DFT results

We ran B3LYP-D4/C-PCM with 12 explicit outer waters on the aqueous [Zn(C₈H₄O₄)(H₂O)₅] complex (octahedral, singlet, ligand bound by 1 carboxyl O; ligand, in any protonation state: phthalate) and found that its mean Zn–O_carboxyl distance is 2.071 Å, its average Zn–O distance to the coordinated water molecules is 2.147 Å, its number of solute–H···OH₂ hydrogen bonds to the outer waters is 7 and its number of H-bonds accepted by the solute from the outer waters is 7.